1. La2IrRh3Ga4 (C222), Sr substituting for La, 1 in 6: r²SCAN+SOC density of electronic states g(E) within roughly 0.4 eV on either side of the Fermi level 0.460 states/eV per atom
2. Ta2V3W (R-3m), neutral O in an interstitial position, 24-atom cell: r²SCAN (remark: doubtful: the average over energy may be far from the value at the Fermi level itself, and can even change the other way) density of electronic states g(E) within roughly 0.4 eV on either side of the Fermi level 0.572 states/eV per atom
3. Ta5CdSe12 (P3), close pair: r²SCAN+D3(BJ) density of electronic states g(E) within roughly 0.4 eV on either side of the Fermi level 0.608 states/eV per atom
4. TaNbC2 (P-6m2), neutral C self-interstitial, 32-atom cell: GGA-PBEsol density of electronic states g(E) within roughly 0.4 eV on either side of the Fermi level 0.353 states/eV per atom
5. SrCr2As2 (I4/mmm), neutral Cr self-interstitial, 25-atom cell: r²SCAN (remark: not the ground state; doubtful) density of electronic states g(E) within roughly 0.4 eV on either side of the Fermi level 0.582 states/eV per atom, spin polarisation near the Fermi level -1.21 %, net spin magnetic moment per cell 26.61 Bohr magnetons, largest local magnetic moment (spin contribution) 2.920 Bohr magnetons
6. Li (Immm): HSE density of electronic states g(E) within roughly 0.4 eV on either side of the Fermi level 0.390 states/eV per atom
7. Pd4AuZn5 (P4/mmm): GGA-PBEsol density of electronic states g(E) within roughly 0.4 eV on either side of the Fermi level 0.265 states/eV per atom
8. Nb3S4 (P-3m1), Zr substitutional on Nb (site 1 of 2), 1 in 12: r²SCAN density of electronic states g(E) within roughly 0.4 eV on either side of the Fermi level 0.271 states/eV per atom
9. Sn5Ge4Si (Cm), neutral Sn-site vacancy (site 5 of 5), 30-atom cell: OFR2 density of electronic states g(E) within roughly 0.4 eV on either side of the Fermi level 0.276 states/eV per atom
10. Sc2NiZn3 (R-3m), neutral Sc-on-Zn antisite, 24-atom cell: WC density of electronic states g(E) within roughly 0.4 eV on either side of the Fermi level 0.842 states/eV per atom
11. Sc2RhGeSi (C2/m): HSEsol density of electronic states g(E) within roughly 0.4 eV on either side of the Fermi level 0.404 states/eV per atom
12. La2PtNiZn4 (Amm2): LDA density of electronic states g(E) within roughly 0.4 eV on either side of the Fermi level 0.479 states/eV per atom
13. TiAgAl2 (P4/mmm): GGA-PBEsol density of electronic states g(E) within roughly 0.4 eV on either side of the Fermi level 0.518 states/eV per atom
14. Ni3Cu2Al3 (P-1): r²SCAN+rVV10 density of electronic states g(E) within roughly 0.4 eV on either side of the Fermi level 0.425 states/eV per atom
15. IrCu2Al4 (Cmmm), neutral Ir vacancy, 28-atom cell: HSEsol density of electronic states g(E) within roughly 0.4 eV on either side of the Fermi level 0.192 states/eV per atom
16. Mg2LaZn4 (I4/mmm), neutral Mg vacancy, 28-atom cell: r²SCAN density of electronic states g(E) within roughly 0.4 eV on either side of the Fermi level 0.424 states/eV per atom
17. W2Mo5CrN8 (P3m1), P substitutional on N (site 2 of 8), 3.12% P: r²SCAN+rVV10 density of electronic states g(E) within roughly 0.4 eV on either side of the Fermi level 0.442 states/eV per atom
18. SrCaAuSi3 (Fmmm), neutral antisite Ca on the Sr sublattice, 24-atom cell: rev-vdW-DF2 density of electronic states g(E) within roughly 0.4 eV on either side of the Fermi level 0.210 states/eV per atom
19. Cu5Al11 (P4mm), Cd substitutional on Al (site 7 of 7), 9.09% Cd: M11-L density of electronic states g(E) within roughly 0.4 eV on either side of the Fermi level 0.331 states/eV per atom
20. Y6P5As (C2/m): HSE density of electronic states g(E) within roughly 0.4 eV on either side of the Fermi level 0.056 states/eV per atom
21. Ti2CrGa2 (P4/mbm): AM05 density of electronic states g(E) within roughly 0.4 eV on either side of the Fermi level 0.888 states/eV per atom, spin polarisation near the Fermi level -32.17 %, largest local magnetic moment (spin contribution) 2.081 Bohr magnetons
22. YCo4Sn6 (I-42m): LDA density of electronic states g(E) within roughly 0.4 eV on either side of the Fermi level 0.582 states/eV per atom
23. UAsTe (P4/nmm), P substitutional on Te, 1 in 8: HSE (remark: doubtful: the cells may be in different spin or electronic states, so their differences needn't come from the stated change) density of electronic states g(E) within roughly 0.4 eV on either side of the Fermi level 0.313 states/eV per atom, spin polarisation near the Fermi level 45.20 %, net spin magnetic moment per cell 18.47 Bohr magnetons, largest local magnetic moment (spin contribution) 2.543 Bohr magnetons
24. La2Ir2Pt2P3 (I-4m2): GGA-PBEsol (remark: doubtful: it relaxed to a cell whose proportions differ from the given one's by over 8%) density of electronic states g(E) within roughly 0.4 eV on either side of the Fermi level 0.351 states/eV per atom
25. Ti6PdAu (Pm-3): HSEsol density of electronic states g(E) within roughly 0.4 eV on either side of the Fermi level 0.803 states/eV per atom
26. NiSi (Pmmn), Sn substitutional on Si, 1 in 16: GGA-PBEsol (remark: doubtful: the cells may differ in a second way, such as a distortion that only some of them made, so their differences needn't come from the stated change) density of electronic states g(E) within roughly 0.4 eV on either side of the Fermi level 0.311 states/eV per atom
27. Zn2CdInGa2 (P4mm): vdW-DF3-opt2 density of electronic states g(E) within roughly 0.4 eV on either side of the Fermi level 0.392 states/eV per atom
28. FeNiB (Pnma), Ga substitutional on B, 25% Ga: rev-vdW-DF2 density of electronic states g(E) within roughly 0.4 eV on either side of the Fermi level 0.696 states/eV per atom, spin polarisation near the Fermi level -43.83 %, net spin magnetic moment per cell 9.31 Bohr magnetons, largest local magnetic moment (spin contribution) 2.329 Bohr magnetons
29. A15 Nb3Sn: r²SCAN+SOC density of electronic states g(E) within roughly 0.4 eV on either side of the Fermi level 1.108 states/eV per atom
30. MgY3N (Pm-3m): vdW-DF3-opt2 density of electronic states g(E) within roughly 0.4 eV on either side of the Fermi level 0.899 states/eV per atom
31. Co2NiAgAl4 (Cmmm): AM05 density of electronic states g(E) within roughly 0.4 eV on either side of the Fermi level 0.483 states/eV per atom
32. Ti2As (P31m), Nb substitutional on Ti (12-fold site), 1 in 18: optB88-vdW density of electronic states g(E) within roughly 0.4 eV on either side of the Fermi level 0.942 states/eV per atom